Relaxed structures from a DFT study of an O dangling bond (backed by two Al) near the interface of amorphous Al2O3 on monolayer WSe2

They can include metastable forms and reference structures, such as a clean host or a free molecule. Learned potentials proposed many of the starting structures, and made any amorphous part.

A reaction's end (Al64H10O100Se32W16), relaxed in r2SCAN+rVV10:
222
Lattice="13.1978 0 0 0 11.4296 0 0 0 19.3007" pbc="T T T"
Se 4.337 6.988 1.448
Se 5.985 9.862 1.431
Se 1.048 1.273 1.526
Se 4.33 1.294 1.459
Se 7.648 1.303 1.463
Se 10.928 1.279 1.53
Se 5.993 4.147 1.468
Se 2.673 4.151 1.467
Se 9.272 4.158 1.529
Se 12.564 4.17 1.526
Se 1.024 7.012 1.477
Se 7.648 6.991 1.462
Se 10.93 7.019 1.503
Se 2.673 9.865 1.455
Se 9.289 9.866 1.467
Se 12.577 9.876 1.487
W 5.992 0.339 3.107
W 4.334 3.206 3.126
W 2.688 6.055 3.131
W 5.987 6.054 3.131
W 1.035 8.914 3.142
W 4.335 8.902 3.098
W 7.624 8.905 3.111
W 2.709 0.326 3.151
W 9.267 0.333 3.152
W 12.577 0.329 3.179
W 1.041 3.207 3.157
W 7.624 3.192 3.159
W 10.92 3.193 3.182
W 9.281 6.062 3.169
W 12.581 6.072 3.169
W 10.931 8.916 3.155
Se 1.052 1.292 4.806
Se 4.369 1.302 4.779
Se 7.613 1.28 4.814
Se 10.908 1.278 4.841
Se 9.264 4.147 4.839
Se 2.696 4.158 4.811
Se 5.971 4.157 4.811
Se 12.584 4.157 4.837
Se 1.049 7.01 4.807
Se 4.339 7.013 4.785
Se 7.616 7.021 4.809
Se 10.93 7.02 4.84
Se 2.708 9.836 4.791
Se 9.251 9.848 4.789
Se 5.968 9.864 4.763
Se 12.586 9.851 4.831
H 3.095 0.568 6.834
H 2.587 0.039 6.992
H 1.455 1.959 7.073
H 9.443 6.196 7.5
H 1.305 8.588 7.703
O 12.307 0.474 7.761
H 7.371 8.399 7.753
O 6.885 9.239 7.828
O 9.636 10.151 7.83
O 1.422 10.092 7.854
O 1.306 2.205 8.005
O 9.366 5.375 7.992
O 1.235 7.589 7.995
Al 10.568 0.26 8.146
O 6.756 5.996 8.147
O 4.143 7.393 8.166
O 6.562 0.371 8.339
O 9.052 1.034 8.255
O 6.98 3.28 8.345
O 11.548 3.15 8.368
O 11.979 5.875 8.401
O 12.042 8.845 8.402
Al 7.958 10.766 8.402
O 4.208 1.827 8.462
Al 12.784 2.044 8.563
O 4.285 4.612 8.57
Al 5.251 8.804 8.554
Al 13.021 10.373 8.576
Al 12.816 7.273 8.747
O 4.186 10.177 8.709
Al 5.296 3.197 8.759
Al 7.846 4.857 8.84
Al 10.815 4.662 8.879
Al 5.268 6.188 8.932
Al 5.005 0.286 9.03
Al 2.612 7.222 9.031
Al 8.168 2.217 9.128
Al 10.497 9.326 9.129
Al 2.592 1.874 9.202
Al 2.335 10.127 9.388
O 9.214 3.605 9.56
O 11.238 10.926 9.714
O 2.167 5.734 9.85
O 5.883 7.87 9.874
O 9.637 8.089 9.922
O 2.589 0.344 10.055
Al 3.476 4.53 10.222
O 0.594 10.047 10.155
O 8.237 10.372 10.151
O 13.077 1.623 10.267
O 2.771 8.531 10.259
O 2.349 3.085 10.458
O 13.18 7.311 10.531
O 5.187 3.26 10.576
O 7.638 1.636 10.68
O 7.481 4.908 10.692
O 10.526 5.394 10.699
O 4.791 5.797 10.69
O 4.992 0.52 10.772
Al 0.886 5.864 11.14
Al 11.854 0.567 11.191
Al 8.399 8.846 11.161
Al 9.11 4.315 11.277
O 13.141 4.335 11.298
Al 10.572 7.144 11.323
Al 13.059 9.084 11.437
Al 8.446 0.168 11.489
Al 6.043 1.705 11.589
Al 0.771 2.673 11.583
Al 5.909 4.63 11.632
Al 5.636 7.547 11.553
Al 3.417 0.456 11.719
O 10.135 0.806 11.702
O 11.324 8.75 11.738
O 8.959 7.345 12.027
Al 2.862 8.515 12.044
O 6.771 8.821 12.078
O 10.327 3.353 12.193
Al 11.604 4.614 12.209
O 12.49 10.703 12.345
O 1.929 6.083 12.49
O 8.952 9.976 12.534
O 3.487 10.215 12.453
O 6.947 0.328 12.598
O 1.76 0.878 12.589
O 1.186 8.733 12.614
O 12.466 1.73 12.668
O 6.494 3.176 12.696
O 6.329 6.236 12.685
O 11.55 6.366 12.701
O 4.268 7.668 12.688
O 4.192 1.761 12.842
O 1.682 3.342 13.107
O 4.401 4.647 13.068
Al 10.718 9.902 13.115
O 8.634 4.988 13.161
Al 7.99 6.625 13.211
Al 10.468 1.804 13.262
Al 0.206 0.387 13.537
Al 2.529 4.997 13.742
Al 7.259 9.537 13.657
O 8.62 2.089 13.821
Al 2.633 1.839 13.935
O 12.113 4.175 13.858
Al 4.894 6.348 13.856
Al 5.089 3.096 13.958
Al 7.852 3.663 13.964
O 10.679 11.409 14.104
Al 7.399 0.889 14.188
Al 3.835 10.248 14.185
Al 11.697 6.968 14.331
Al 0.374 3.449 14.421
O 7.775 7.913 14.403
O 10.869 8.59 14.421
Al 1.067 8.861 14.35
O 5.466 9.842 14.678
O 0.39 10.441 14.774
O 7.814 10.758 14.843
O 3.221 0.337 14.913
O 0.835 1.756 14.899
O 6.437 4.212 14.906
O 3.453 6.085 14.87
O 2.765 8.985 14.911
O 6.031 1.701 14.974
O 10.876 2.219 15.014
O 3.551 3.088 14.992
O 0.101 7.535 15.007
O 1.304 4.811 15.073
Al 11.098 3.96 15.346
O 10.984 5.84 15.506
O 5.73 6.842 15.516
Al 10.535 0.555 15.785
O 9.272 4.08 15.916
Al 7.451 7.534 16.147
Al 10.457 8.849 16.165
O 12.69 3.519 16.268
O 8.846 1.104 16.448
Al 4.271 6.325 16.39
Al 5.659 10.044 16.456
O 12.144 0.433 16.592
Al 6.5 4.609 16.61
O 9.302 7.608 16.567
O 9.823 10.381 16.593
Al 0.088 10.478 16.602
Al 8.131 10.811 16.596
Al 3.108 0.411 16.687
Al 5.972 1.664 16.748
Al 0.194 1.765 16.706
Al 0.774 4.718 16.746
Al 9.544 5.837 16.7
Al 2.914 8.858 16.729
Al 3.502 3.371 16.751
Al 0.074 7.707 16.833
O 7.662 5.876 16.939
O 12.041 8.972 16.941
O 7.075 9.114 16.881
Al 8.846 2.731 17.032
O 4.721 4.688 17.038
O 3.963 10.278 17.024
O 6.488 0.052 17.134
O 1.407 0.4 17.13
O 1.231 9.071 17.078
O 4.22 1.768 17.198
O 7.04 3.01 17.297
O 1.895 3.497 17.371
O 3.606 7.483 17.417
O 0.252 6.159 17.521
O 10.143 2.796 18.199
O 10.412 5.393 18.169
H 11.329 5.699 18.189
H 11.676 2.292 18.341
O 12.677 2.112 18.423
H 10.338 3.759 18.361
H 13.044 2.863 18.915

A reaction's end (Al64H10O100Se32W16), relaxed in r2SCAN+rVV10:
222
Lattice="13.1978 0 0 0 11.4296 0 0 0 19.3007" pbc="T T T"
Se 4.331 1.296 1.431
Se 7.651 1.301 1.436
Se 2.672 4.147 1.446
Se 5.995 4.146 1.444
Se 4.34 6.984 1.426
Se 7.65 6.987 1.439
Se 2.677 9.866 1.433
Se 5.987 9.856 1.406
Se 9.289 9.861 1.441
Se 1.05 1.277 1.49
Se 10.927 1.278 1.504
Se 9.272 4.155 1.505
Se 12.567 4.165 1.505
Se 1.025 7.003 1.463
Se 10.931 7.012 1.48
Se 12.574 9.873 1.454
W 2.703 0.338 3.12
W 5.994 0.336 3.078
W 9.269 0.33 3.126
W 12.584 0.33 3.145
W 1.042 3.198 3.14
W 4.335 3.206 3.102
W 7.625 3.189 3.135
W 2.699 6.046 3.111
W 5.99 6.051 3.11
W 9.282 6.058 3.147
W 1.031 8.919 3.11
W 4.342 8.898 3.075
W 7.626 8.901 3.088
W 10.932 8.912 3.13
W 10.921 3.19 3.158
W 12.574 6.062 3.15
Se 4.374 1.302 4.748
Se 5.973 9.865 4.74
Se 1.043 1.288 4.792
Se 7.614 1.275 4.788
Se 10.913 1.273 4.812
Se 2.697 4.148 4.795
Se 9.265 4.141 4.816
Se 12.584 4.146 4.82
Se 5.973 4.153 4.788
Se 1.053 7.013 4.768
Se 4.346 7.009 4.765
Se 7.618 7.018 4.788
Se 10.927 7.018 4.819
Se 2.708 9.845 4.751
Se 9.254 9.846 4.764
Se 12.584 9.856 4.8
H 3.132 0.252 6.79
H 2.573 0.744 6.861
H 1.716 10.575 7.049
H 1.306 7.384 7.055
H 9.462 6.127 7.478
O 12.286 0.438 7.726
H 7.349 8.364 7.753
O 6.873 9.212 7.811
O 9.63 10.163 7.815
O 1.39 10.211 7.878
O 1.317 2.174 7.985
O 9.363 5.308 7.968
O 1.222 7.388 8.025
Al 10.562 0.296 8.145
O 6.771 6.007 8.16
O 4.126 7.376 8.164
O 6.526 0.321 8.331
O 9.019 1.02 8.261
O 11.527 3.055 8.37
O 6.978 3.272 8.356
O 11.937 5.833 8.389
O 12.035 8.813 8.394
Al 7.945 10.755 8.396
O 4.208 1.819 8.478
Al 12.885 2.04 8.495
Al 5.237 8.8 8.54
O 4.302 4.609 8.587
Al 12.922 10.394 8.62
O 4.142 10.167 8.671
Al 5.29 3.178 8.76
Al 7.846 4.847 8.845
Al 12.767 7.226 8.767
Al 10.808 4.579 8.865
Al 5.274 6.178 8.935
Al 4.973 0.285 9.036
Al 2.526 1.891 9.136
Al 8.162 2.212 9.145
Al 2.63 7.175 9.081
Al 10.472 9.309 9.098
Al 2.357 10.124 9.432
O 9.216 3.581 9.578
O 11.262 10.894 9.698
O 2.221 5.703 9.933
O 5.857 7.884 9.872
O 9.638 8.069 9.914
O 2.599 0.341 10.05
O 0.62 9.977 10.095
O 8.243 10.352 10.142
O 13.053 1.605 10.272
Al 3.518 4.475 10.259
O 2.772 8.514 10.264
O 2.389 3.046 10.501
O 0.016 7.286 10.514
O 5.189 3.259 10.587
O 7.622 1.614 10.683
O 7.495 4.901 10.697
O 10.532 5.371 10.7
O 4.829 5.796 10.701
O 4.998 0.491 10.78
Al 11.851 0.584 11.189
Al 0.906 5.842 11.172
Al 8.399 8.827 11.156
Al 9.119 4.304 11.288
O 13.157 4.319 11.303
Al 10.572 7.12 11.32
Al 13.064 9.072 11.425
Al 8.44 0.149 11.485
Al 0.805 2.655 11.546
Al 5.636 7.517 11.547
Al 6.033 1.686 11.601
Al 5.933 4.619 11.641
Al 3.41 0.462 11.704
O 10.128 0.788 11.69
O 11.335 8.725 11.729
O 8.964 7.329 12.027
Al 2.864 8.494 12.059
O 6.776 8.795 12.073
O 10.331 3.335 12.198
Al 11.615 4.591 12.203
O 12.509 10.692 12.304
O 3.478 10.206 12.443
O 1.909 6.109 12.544
O 8.954 9.958 12.526
O 6.949 0.302 12.603
O 1.757 0.877 12.584
O 1.184 8.732 12.604
O 12.441 1.707 12.69
O 6.502 3.163 12.703
O 6.337 6.219 12.699
O 11.565 6.348 12.691
O 4.275 7.652 12.692
O 4.202 1.75 12.842
O 1.688 3.336 13.108
O 4.399 4.638 13.068
Al 10.718 9.878 13.103
O 8.641 4.976 13.167
Al 7.996 6.614 13.215
Al 10.478 1.784 13.259
Al 0.205 0.373 13.524
Al 7.254 9.526 13.65
O 8.624 2.071 13.821
Al 2.53 4.989 13.756
Al 2.635 1.833 13.931
O 12.114 4.161 13.858
Al 4.9 6.334 13.862
Al 5.095 3.088 13.96
Al 7.869 3.651 13.982
O 10.687 11.383 14.094
Al 7.402 0.873 14.188
Al 3.833 10.243 14.172
Al 11.702 6.945 14.322
Al 1.063 8.846 14.341
Al 0.378 3.434 14.413
O 7.777 7.905 14.404
O 10.87 8.567 14.41
O 5.464 9.83 14.67
O 0.384 10.426 14.762
O 7.814 10.741 14.841
O 3.22 0.328 14.906
O 0.837 1.744 14.897
O 6.439 4.2 14.91
O 3.462 6.068 14.882
O 2.763 8.973 14.897
O 6.035 1.687 14.975
O 10.873 2.198 15.02
O 3.556 3.078 14.994
O 0.102 7.517 15.001
O 1.304 4.794 15.08
Al 11.1 3.94 15.341
O 10.981 5.821 15.498
O 5.735 6.833 15.523
Al 10.533 0.531 15.777
O 9.26 4.061 15.897
Al 7.451 7.521 16.146
Al 10.457 8.83 16.154
O 12.689 3.502 16.269
O 8.846 1.082 16.446
Al 4.278 6.312 16.4
Al 5.658 10.03 16.448
O 12.139 0.409 16.586
Al 6.504 4.592 16.615
O 9.302 7.591 16.562
O 9.822 10.36 16.586
Al 0.086 10.458 16.591
Al 8.129 10.791 16.594
Al 3.106 0.399 16.679
Al 5.971 1.648 16.747
Al 0.183 1.743 16.691
Al 0.773 4.701 16.749
Al 9.543 5.821 16.69
Al 2.915 8.844 16.715
Al 3.505 3.362 16.753
Al 0.073 7.69 16.825
O 7.665 5.86 16.941
O 12.04 8.954 16.932
O 7.073 9.1 16.88
Al 8.846 2.711 17.021
O 4.728 4.676 17.047
O 3.96 10.266 17.014
O 6.486 0.036 17.133
O 1.403 0.383 17.122
O 1.231 9.053 17.066
O 4.219 1.753 17.197
O 7.042 2.992 17.297
O 1.903 3.497 17.384
O 3.607 7.476 17.417
O 0.242 6.143 17.52
O 10.145 2.787 18.184
O 10.419 5.376 18.155
H 11.339 5.676 18.16
H 11.672 2.28 18.325
H 10.341 3.751 18.343
O 12.672 2.093 18.412
H 13.044 2.85 18.891

A reaction's end (Al64H10O100Se32W16), relaxed in r2SCAN+rVV10:
222
Lattice="13.1978 0 0 0 11.4296 0 0 0 19.3007" pbc="T T T"
Se 4.361 1.318 1.43
Se 7.678 1.323 1.435
Se 2.702 4.169 1.443
Se 6.023 4.168 1.443
Se 4.37 7.007 1.423
Se 7.678 7.01 1.437
Se 2.706 9.889 1.429
Se 6.016 9.88 1.405
Se 9.317 9.884 1.439
Se 12.603 9.896 1.449
Se 1.078 1.3 1.486
Se 10.952 1.299 1.503
Se 9.299 4.177 1.504
Se 12.595 4.186 1.5
Se 1.055 7.026 1.458
Se 10.958 7.033 1.474
W 2.73 0.36 3.117
W 6.021 0.359 3.078
W 9.296 0.352 3.125
W 12.612 0.352 3.141
W 1.07 3.221 3.136
W 4.364 3.228 3.101
W 7.653 3.211 3.134
W 2.728 6.069 3.107
W 6.019 6.073 3.108
W 9.311 6.081 3.144
W 12.602 6.084 3.145
W 1.059 8.941 3.104
W 4.37 8.921 3.073
W 7.654 8.924 3.087
W 10.961 8.934 3.125
W 10.95 3.213 3.155
Se 4.399 1.324 4.748
Se 2.735 9.866 4.747
Se 6.002 9.887 4.739
Se 1.07 1.311 4.787
Se 7.642 1.297 4.788
Se 10.942 1.296 4.809
Se 2.724 4.171 4.792
Se 6.001 4.176 4.787
Se 9.294 4.164 4.814
Se 12.613 4.169 4.815
Se 1.081 7.035 4.763
Se 4.374 7.032 4.763
Se 7.648 7.04 4.786
Se 10.957 7.04 4.815
Se 9.284 9.868 4.762
Se 12.613 9.878 4.795
H 3.132 0.251 6.784
H 2.575 0.745 6.858
H 1.297 7.391 7.057
H 1.707 10.59 7.056
H 9.447 6.124 7.482
O 12.272 0.433 7.729
H 7.336 8.358 7.755
O 6.86 9.206 7.814
O 9.617 10.157 7.819
O 1.38 10.212 7.878
O 1.305 2.165 7.987
O 9.35 5.304 7.972
O 1.21 7.386 8.027
Al 10.549 0.29 8.15
O 6.757 6.001 8.161
O 4.114 7.37 8.166
O 6.513 0.316 8.333
O 9.007 1.014 8.264
O 11.516 3.052 8.372
O 6.965 3.266 8.358
O 11.924 5.83 8.392
O 12.024 8.809 8.395
Al 7.932 10.749 8.399
O 4.195 1.813 8.481
Al 12.873 2.035 8.496
Al 5.224 8.794 8.543
O 4.289 4.604 8.589
Al 12.911 10.389 8.621
O 4.13 10.161 8.674
Al 5.277 3.172 8.763
Al 7.832 4.842 8.847
Al 12.755 7.222 8.768
Al 10.796 4.574 8.867
Al 5.261 6.172 8.937
Al 4.961 0.28 9.039
Al 2.513 1.885 9.139
Al 8.149 2.206 9.148
Al 2.617 7.169 9.084
Al 10.46 9.303 9.101
Al 2.345 10.119 9.434
O 9.204 3.576 9.58
O 11.25 10.888 9.701
O 2.208 5.697 9.934
O 5.845 7.878 9.874
O 9.625 8.064 9.916
O 2.587 0.335 10.054
O 0.607 9.971 10.096
O 8.229 10.346 10.145
O 13.04 1.6 10.274
Al 3.505 4.469 10.261
O 2.759 8.508 10.266
O 2.375 3.041 10.503
O 0.004 7.281 10.516
O 5.175 3.254 10.59
O 7.608 1.609 10.686
O 7.482 4.896 10.699
O 10.519 5.366 10.702
O 4.815 5.79 10.703
O 4.985 0.485 10.783
Al 11.839 0.579 11.191
Al 0.893 5.837 11.173
Al 8.386 8.822 11.158
Al 9.106 4.299 11.29
O 13.144 4.314 11.305
Al 10.559 7.115 11.322
Al 13.052 9.067 11.426
Al 8.427 0.144 11.487
Al 0.792 2.651 11.548
Al 5.623 7.512 11.549
Al 6.02 1.681 11.604
Al 5.92 4.614 11.643
Al 3.398 0.456 11.707
O 10.115 0.782 11.692
O 11.323 8.72 11.73
O 8.952 7.324 12.029
Al 2.851 8.487 12.062
O 6.763 8.789 12.075
O 10.318 3.33 12.2
Al 11.602 4.586 12.204
O 12.496 10.686 12.306
O 3.466 10.2 12.445
O 1.897 6.104 12.545
O 8.942 9.952 12.528
O 6.936 0.297 12.606
O 1.744 0.871 12.587
O 1.171 8.726 12.606
O 12.428 1.702 12.692
O 6.49 3.158 12.705
O 6.324 6.213 12.701
O 11.553 6.343 12.692
O 4.263 7.647 12.695
O 4.19 1.745 12.844
O 1.675 3.331 13.11
O 4.386 4.633 13.07
Al 10.706 9.874 13.104
O 8.629 4.971 13.169
Al 7.984 6.609 13.217
Al 10.466 1.779 13.261
Al 0.192 0.368 13.526
Al 7.242 9.521 13.651
O 8.612 2.066 13.824
Al 2.517 4.984 13.757
Al 2.622 1.828 13.933
O 12.101 4.156 13.859
Al 4.887 6.328 13.865
Al 5.082 3.083 13.963
Al 7.856 3.646 13.984
O 10.674 11.378 14.096
Al 7.389 0.868 14.191
Al 3.821 10.237 14.175
Al 11.69 6.94 14.324
Al 1.05 8.841 14.343
Al 0.366 3.43 14.414
O 7.764 7.899 14.406
O 10.858 8.562 14.411
O 5.451 9.825 14.672
O 0.371 10.421 14.764
O 7.802 10.736 14.844
O 3.208 0.322 14.907
O 0.825 1.739 14.899
O 6.427 4.196 14.912
O 3.449 6.063 14.885
O 2.75 8.967 14.899
O 6.023 1.683 14.977
O 10.861 2.193 15.022
O 3.543 3.072 14.996
O 0.089 7.513 15.003
O 1.292 4.79 15.081
Al 11.087 3.935 15.343
O 10.968 5.816 15.498
O 5.722 6.828 15.526
Al 10.52 0.526 15.779
O 9.248 4.056 15.898
Al 7.439 7.516 16.148
Al 10.445 8.826 16.155
O 12.677 3.497 16.27
O 8.833 1.077 16.449
Al 4.265 6.307 16.403
Al 5.645 10.025 16.45
O 12.127 0.405 16.589
Al 6.492 4.588 16.617
O 9.29 7.587 16.563
O 9.81 10.356 16.588
Al 0.074 10.454 16.593
Al 8.117 10.786 16.596
Al 3.093 0.394 16.68
Al 5.959 1.643 16.75
Al 0.172 1.738 16.692
Al 9.531 5.818 16.692
Al 2.902 8.839 16.717
Al 3.493 3.357 16.755
Al 0.761 4.697 16.75
Al 0.061 7.686 16.827
O 7.654 5.856 16.943
O 12.028 8.95 16.934
O 7.06 9.095 16.882
Al 8.834 2.707 17.023
O 4.716 4.67 17.05
O 3.948 10.261 17.015
O 6.474 0.031 17.135
O 1.391 0.378 17.123
O 1.218 9.049 17.069
O 4.206 1.748 17.199
O 7.03 2.987 17.299
O 1.892 3.495 17.387
O 3.593 7.47 17.42
O 0.229 6.139 17.522
O 10.135 2.785 18.184
O 10.411 5.375 18.154
H 11.332 5.674 18.155
H 11.665 2.278 18.328
H 10.332 3.749 18.341
O 12.665 2.091 18.413
H 13.038 2.849 18.89

A reaction's end (Al64H10O100Se32W16), relaxed in HSE06+D3(BJ):
222
Lattice="13.1978 0 0 0 11.4296 0 0 0 19.3007" pbc="T T T"
Se 4.369 6.984 1.449
Se 6.015 9.855 1.432
Se 1.075 1.277 1.506
Se 4.36 1.294 1.454
Se 7.677 1.299 1.46
Se 10.952 1.277 1.52
Se 2.703 4.145 1.468
Se 6.023 4.144 1.468
Se 9.301 4.153 1.524
Se 12.598 4.16 1.523
Se 1.054 7.001 1.485
Se 7.678 6.985 1.463
Se 10.959 7.008 1.5
Se 2.706 9.866 1.457
Se 9.318 9.86 1.463
Se 12.604 9.87 1.475
W 2.729 0.337 3.127
W 6.021 0.334 3.089
W 9.297 0.328 3.132
W 12.61 0.329 3.148
W 1.071 3.196 3.145
W 4.363 3.203 3.112
W 7.654 3.187 3.143
W 2.727 6.045 3.12
W 6.018 6.049 3.119
W 1.06 8.918 3.119
W 4.369 8.898 3.087
W 7.656 8.9 3.098
W 10.961 8.91 3.136
W 10.95 3.188 3.162
W 9.31 6.056 3.154
W 12.603 6.059 3.156
Se 4.399 1.298 4.746
Se 2.734 9.847 4.749
Se 6.003 9.863 4.736
Se 1.069 1.286 4.78
Se 7.642 1.273 4.782
Se 10.942 1.271 4.801
Se 2.725 4.146 4.789
Se 9.295 4.139 4.807
Se 12.613 4.144 4.809
Se 6.002 4.15 4.782
Se 1.081 7.012 4.763
Se 4.374 7.008 4.761
Se 7.647 7.017 4.781
Se 10.956 7.017 4.809
Se 9.286 9.845 4.76
Se 12.612 9.856 4.79
H 3.116 0.258 6.757
H 2.561 0.752 6.842
H 1.287 7.339 7.063
H 1.701 10.61 7.073
H 9.432 6.115 7.489
O 12.258 0.446 7.749
H 7.319 8.375 7.764
O 6.846 9.217 7.834
O 9.614 10.16 7.837
O 1.374 10.231 7.891
O 1.298 2.159 8.001
O 9.341 5.301 7.98
O 1.206 7.386 8.028
Al 10.543 0.284 8.168
O 6.754 5.994 8.182
O 4.109 7.372 8.17
O 9.01 1.018 8.277
O 6.516 0.32 8.356
O 11.536 3.086 8.392
O 6.964 3.263 8.37
O 11.903 5.865 8.4
O 12.027 8.826 8.41
Al 7.931 10.755 8.421
O 4.195 1.817 8.483
Al 12.868 2.047 8.513
O 4.287 4.602 8.59
Al 5.21 8.797 8.553
Al 12.907 10.406 8.637
O 4.128 10.169 8.679
Al 5.276 3.175 8.77
Al 12.754 7.238 8.78
Al 10.797 4.595 8.874
Al 7.828 4.836 8.86
Al 5.256 6.174 8.944
Al 4.958 0.285 9.045
Al 2.514 1.891 9.142
Al 2.613 7.178 9.088
Al 10.465 9.312 9.116
Al 8.152 2.21 9.156
Al 2.343 10.132 9.438
O 9.202 3.581 9.589
O 11.25 10.895 9.714
O 2.21 5.705 9.934
O 5.824 7.876 9.877
O 9.644 8.075 9.938
O 2.595 0.344 10.056
O 0.61 9.983 10.104
O 8.248 10.348 10.157
O 13.038 1.609 10.285
Al 3.503 4.476 10.255
O 2.758 8.522 10.262
O 2.375 3.051 10.498
O 0.012 7.286 10.522
O 5.176 3.251 10.588
O 7.619 1.605 10.689
O 7.482 4.891 10.705
O 10.522 5.372 10.711
O 4.812 5.782 10.7
O 4.986 0.492 10.786
Al 11.844 0.588 11.206
Al 0.9 5.84 11.178
Al 8.414 8.829 11.173
Al 9.111 4.31 11.293
O 13.147 4.321 11.313
Al 10.57 7.119 11.336
Al 13.06 9.074 11.429
Al 8.441 0.148 11.493
Al 0.795 2.659 11.548
Al 5.632 7.519 11.549
Al 6.032 1.677 11.594
Al 5.914 4.612 11.635
Al 3.401 0.47 11.706
O 10.123 0.792 11.699
O 11.339 8.722 11.747
O 8.964 7.326 12.036
Al 2.864 8.512 12.055
O 6.783 8.787 12.067
O 10.318 3.341 12.208
Al 11.605 4.589 12.21
O 12.501 10.693 12.308
O 3.472 10.215 12.439
O 1.906 6.088 12.542
O 8.957 9.959 12.533
O 6.947 0.297 12.598
O 1.747 0.88 12.579
O 1.185 8.73 12.598
O 12.431 1.706 12.693
O 6.487 3.15 12.689
O 6.321 6.219 12.687
O 11.557 6.341 12.698
O 4.266 7.655 12.679
O 4.187 1.75 12.839
O 1.678 3.328 13.105
O 4.397 4.631 13.059
Al 10.72 9.882 13.108
O 8.615 4.973 13.157
Al 7.977 6.612 13.204
Al 10.472 1.788 13.263
Al 0.201 0.379 13.519
Al 7.251 9.525 13.641
O 8.613 2.071 13.819
Al 2.524 4.977 13.752
Al 4.886 6.324 13.845
Al 2.623 1.836 13.92
Al 5.081 3.079 13.946
Al 7.836 3.637 13.938
O 12.105 4.152 13.86
O 10.681 11.386 14.091
Al 7.393 0.873 14.18
Al 3.826 10.253 14.165
Al 11.694 6.951 14.321
Al 1.061 8.852 14.332
Al 0.371 3.431 14.409
O 7.767 7.904 14.389
O 10.867 8.571 14.411
O 5.456 9.841 14.65
O 0.383 10.43 14.747
O 7.804 10.742 14.829
O 3.21 0.334 14.891
O 0.826 1.74 14.886
O 6.433 4.188 14.887
O 3.459 6.058 14.87
O 2.76 8.979 14.877
O 6.027 1.685 14.958
O 10.864 2.197 15.023
O 3.548 3.078 14.98
O 0.094 7.528 14.983
O 1.298 4.788 15.067
Al 11.097 3.941 15.342
O 10.985 5.824 15.496
O 5.734 6.82 15.493
Al 10.523 0.527 15.769
O 9.282 4.067 15.913
Al 7.449 7.522 16.125
Al 10.455 8.831 16.15
O 12.699 3.495 16.262
O 8.844 1.078 16.439
Al 4.285 6.312 16.379
Al 5.656 10.04 16.421
O 9.298 7.591 16.546
O 12.132 0.398 16.572
Al 6.51 4.592 16.583
O 9.812 10.357 16.576
Al 0.086 10.457 16.569
Al 8.123 10.792 16.576
Al 3.099 0.408 16.659
Al 0.161 1.731 16.671
Al 5.97 1.651 16.727
Al 3.513 3.371 16.737
Al 0.781 4.703 16.737
Al 9.542 5.821 16.684
Al 2.918 8.85 16.689
Al 0.073 7.693 16.802
O 7.662 5.863 16.91
O 12.042 8.956 16.92
O 7.062 9.102 16.855
Al 8.85 2.71 17.006
O 4.74 4.678 17.025
O 1.232 9.055 17.036
O 3.957 10.275 16.984
O 6.483 0.039 17.113
O 1.396 0.39 17.102
O 4.218 1.757 17.177
O 7.044 2.992 17.27
O 1.931 3.541 17.385
O 3.624 7.489 17.381
O 0.255 6.152 17.493
O 10.126 2.782 18.191
O 10.397 5.386 18.158
H 11.312 5.685 18.173
H 11.671 2.275 18.328
H 10.312 3.74 18.35
O 12.664 2.086 18.4
H 13.045 2.824 18.892
